DFT results

Formula  Symmetry  Theory  Result
rhombohedral Ti3Fe8Si  R3m  r2SCAN  PDOS(EF) of titanium 3d orbitals per eV per atom of Ti 0.52; PDOS(EF) of iron 3d orbitals per eV per atom of Fe 0.46; PDOS(EF) of silicon 3p orbitals per eV per atom of Si 0.42
rhombohedral Zr2CS (zirconium sulfocarbide)  R3m  r2SCAN  Zr 4d electron count per atom (filled states) 2.9; mean energy of the filled zirconium 4d states measured from the Fermi level -3.79 eV; C 2p electron count per atom (filled states) 3.3; mean energy of the filled carbon 2p states measured from the Fermi level -3.69 eV; S 3p electron count per atom (filled states) 4.6; mean energy of the filled sulfur 3p states measured from the Fermi level -5.33 eV
orthorhombic YCu5Au7  Imm2  r2SCAN  imaginary part of the interband dielectric function at 3 eV 10; imaginary part of the interband dielectric function at 5 eV 4.7
YPtSn4  Cmcm  r2SCAN  PDOS(EF) of yttrium 4d orbitals per eV per atom of Y 0.58; PDOS(EF) of platinum 5d orbitals per eV per atom of Pt 0.23; PDOS(EF) of tin 5s orbitals per eV per atom of Sn 0.093; PDOS(EF) of tin 5p orbitals per eV per atom of Sn 0.33
monoclinic C7H3AgN2O6  P2_1/c  r2SCAN+rVV10  stiffness coefficient c46 -3.4 GPa
orthorhombic RhBi2  Pnnm  r2SCAN+rVV10  imaginary part of the interband dielectric function at 0.5 eV 32; imaginary part of the interband dielectric function at 0.75 eV 30; imaginary part of the interband dielectric function at 1 eV 24; imaginary part of the interband dielectric function at 1.25 eV 23; imaginary part of the interband dielectric function at 1.5 eV 21; imaginary part of the interband dielectric function at 2 eV 24
Nb3AsSe3  P63/m  r2SCAN  absorptive part ε2 of the interband dielectric function averaged from 800 to 2500 nm 18
tetragonal BaNdCo2O5  P4/mmm  r2SCAN+U  formation enthalpy -2.33 eV atom⁻¹